DFT results

wurtzite AlN, (Si_Al–Ti_Al) defect complex, charge -1, spin 3/2, about C1 symmetry, nucleus: Al with 4 N at 1.84 to 1.95 Å, 2.9 Å from the atom with the most spin; DD-PBE0 on HSE06 geometries; aluminum-27 nuclear quadrupole coupling eQV_zz/h: -6.43 MHz; site spin magnetisation (Voronoi-cell integration): 0.116 electrons
orthorhombic Sb2Se3 (Pnma, #62), Mg_i defect, atoms exchanged with reservoirs of the pure elements; hybrid DFT (HSE06) (remark: a lower state may be missing; the guest may have taken a host atom's site; not checked against measurements); charge-state 0 formation energy (EF at the VB maximum): -0.78 eV
Ta5N6 (tantalum nitride) (P63/mcm, #193), diffusion of interstitial fluorine, slowest axis, ∥ (001) plane; r2SCAN + harmonic transition-state theory (remark: not checked against measurements; the real crystal is probably full of vacancies, unlike this ideal one; one saddle of the network is mostly a move of host atoms, with an assumed prefactor; most of the impurity would be trapped at vacancies, so a measured diffusivity would be lower); common logarithm of the diffusion constant in m² s⁻¹ at 100 °C: -53.1; common logarithm of the diffusion constant in m² s⁻¹ at 400 °C: -32.5; common logarithm of the diffusion constant in m² s⁻¹ at 800 °C: -22.9; effective activation energy of diffusivity, −kB d(ln D)/d(1/T), at 400 °C: 3.42 eV; log10 D0 (D0 in m²/s, T = 400 °C): -6.8
Si0.5Ge0.5(100)-(2×1), with one F on each dimer atom, etch step F2(g) → F (on a further Ge and a further Ge) + F (on the site's neighbour Ge), with the surface's Ge-Ge parted (the first reaction of F2 near the Si-Ge back bond of (*Ge)(*GeF)(*Si)SiF), near the site: one Ge that starts bonded to Si at 2.39, Ge at 2.44, Ge at 2.44 and Ge at 2.45 Å, 1.22 nm² cell; HSE06-D3(BJ)//r2SCAN+rVV10 (remark: its k-points omit Γ, so the gap may be too wide; one random arrangement of the alloy); theoretical pre-reaction bandgap of the thin slab with surface states: 1.82 eV; highest occupied level of the slab relative to the vacuum level before reaction: -7.36 eV; position of the slab's lowest empty level prior to reaction, with the vacuum level set to zero: -5.54 eV; theoretical HOMO–LUMO gap of the thin slab at the transition state, including surface states: 1.37 eV; theoretical thin-slab energy gap with the products still on the surface, taking surface states into account: 1.62 eV
amorphous SiO2 with one OH group to six Si (modelled as Si36O75H6), reaction Si-OH + H2S → Si-SH + H2O of one molecule with one Si-OH bond, at one 1.61 Å bond picked as typical, with the attacked Si bonded to 4 O, and the leaving O to 1 H and 1 Si at an angle of 117° to the bond, in the product; r2SCAN+rVV10 (remark: the glass is a bond-switching model); r(Si_attacked–S_molecule): 2.11 Å
deposition of solid MoSi2 by Mo(PF3)6(g) + Si2Cl6(g) + 3 H2(g) → MoSi2(s) + 6 PF3(g) + 6 HCl(g); optB88-vdW//rev-vdW-DF2 (remark: this method missed its lab check, putting depositions too far uphill); Gibbs free energy of reaction at 200 °C and 1 bar partial pressure of each gas: 0.83 eV; Gibbs free energy of reaction at 300 °C and 1 bar partial pressure of each gas: -0.29 eV; Gibbs free energy of reaction at 400 °C and 1 bar partial pressure of each gas: -1.40 eV
Ga-Zn-O in the amorphous phase (Ga:Zn at. ratio 5:1), O atom (of a hydroxyl; neighbours Ga at 1.84 Å (which has 4 O), Ga at 1.89 Å (5 O); H at 1.044 Å; 1.04 Å from the defect) at interstitial H (charge +1; as a hydroxyl; nearest metals Ga at 2.3 Å, Ga at 2.4 Å, Zn at 2.4 Å, Ga at 2.7 Å and Ga at 2.8 Å); r2SCAN with a full core hole (remark: such values missed their lab check; a learned potential made the glass); O K-edge NEXAFS onset shift referenced to the same atom without the defect: 1.53 eV; O K-edge absorption centroid shift relative to the same atom without the defect: 1.43 eV
NiSi2 (nickel silicide) (Fm-3m, #225), dissolved Co, rich limits from the elemental reference phases or the onset of spontaneous vacancy formation, neglecting secondary compound phases; optB86b-vdW on r2SCAN geometries (remark: not checked against measurements); activation energy for interstitial diffusion at equilibrium under Ni-rich conditions, referenced to the most stable site: 3.45 eV; activation energy for interstitial diffusion at equilibrium under Si-rich conditions, referenced to the most stable site: 4.41 eV
Nb4N3 (I4/mmm), interstitial H, under 1 bar of H2, if no compound forms; DFT (r2SCAN) (remark: not checked against measurements; beyond the dilute limit, so only a formal value); log10 of the equilibrium concentration of dissolved H in atoms per host atom at 100 °C: 2.5; log10 of the equilibrium concentration of dissolved H in atoms per host atom at 400 °C: -0.5; log10 of the equilibrium concentration of dissolved H in atoms per host atom at 800 °C: -1.8
Cl in place of Si at the coincidence heterointerface of tetragonal MoSi2(110) and TiN(001), substitutional solute on the Si sublattice at 1.4 Å from the interfacial plane, 1.06 nm² per solute, 6:12 supercell matching, rotation 1.7°, in-plane strain in TiN of 2.7% and -3.8%; DFT (r2SCAN) (remark: not checked against measurements; an idealized interface, with no sites tried inside the TiN); E_seg relative to a substitutional site in bulk MoSi2 (negative if bound): -2.75 eV
BaTiO3 perovskite, (001) film coherently strained to LaNiO3, space group P4mm; r2SCAN+rVV10 (remark: not checked against measurements); effective coordination number of Ti: 4.9; maximum Ti displacement from the ideal position: 0.34 Å; maximum O displacement from the ideal position: 0.08 Å
β-Si3N4(0001) covered with NH2 (6.0 nm⁻²) and NH (6.0 nm⁻²), band of the symmetric Si-O stretch of O bonded to C and Si (mixed with the Si-C stretch of CH2 bonded to C and Si; skeletal bend at Si bonded to C, N and two O; the higher in wavenumber of 2 such; one mode per cell) at the reacting site after the step N-H* + Si(nPr)(OMe)3 → N-Si(nPr)(OMe)2* + MeOH, simulation cell of 1.5 nm²; DFT (PBEsol) (remark: such values missed their lab check in r2SCAN+rVV10; the product may have lower forms); wave number (harmonic): 746 cm-1